TlGeSbI6 (P312, No. 149)
functional: GGA-PBEsol
calculated VBM–CBM gap: 1.28 eV

LuAg2In (I4/mmm, No. 139)
functional: GGA-PBEsol
enthalpy of formation: -0.35 eV per atom